{"compound": "low-density a-InGaZnO4 model with ρ = 5.24 g·cm⁻³", "system": "O atom (bonded to 1 In, 1 Ga and 1 Zn; 3.52 Å from the defect) at an O vacancy (charge +2; the missing O was bonded to 1 In, 1 Ga and 1 Zn; nearest metals In at 2.2 Å, Zn at 2.7 Å, Ga at 2.8 Å, Zn at 3.0 Å and Zn at 3.2 Å)", "method": "r²SCAN", "remark": "not checked against measurements; a learned potential made the glass; without the cell's charged background, about 0.2 eV higher per unit of positive charge; with the core hole its sign may differ", "initial-state chemical shift of the O 1s binding energy from its mean in the defect-free film [eV]": -0.58, "initial-state O 1s core-level binding energy shift relative to the same atom in the defect-free structure [eV]": 0.12}